* BaCu [No. 63]: r2SCAN+rVV10 average volume per atom 32.5 Å3/atom